r2SCAN gives C1 Pt1 V3 in No. 221 an average Bader volume of V of 9.4 Å3, an average Bader volume of Pt of 23.6 Å3 and an average Bader volume of C of 10.5 Å3.